HSE06+D3(BJ) predicts that VPtSe3Te (Cm) ((100) in-plane biaxial strain of +1%) has a magnetic moment of 0.17 μB per atom.
PBEsol gives EuLaPd2As2 (P-3m1) a magnetic moment of 1.11 μB per atom.
HSE06 predicts that Co4AgRu5 (P4/mmm) (ε_[100] = -1%, uniaxial) (remark: doubtful) has a magnetic moment of 1.69 μB per atom.
r2SCAN predicts that BaCaMn4As4 (Pm) ((001) in-plane biaxial strain of +2%) has a magnetic moment of 0.00 μB per atom.